{"compound": "CmSI", "space_group": "R-3m", "method": "r2SCAN+rVV10", "exfoliation energy [meV/Å^2]": 12.3, "energy of exfoliation [meV/atom]": 37, "single-layer ionization energy (IE) [eV]": 6.61}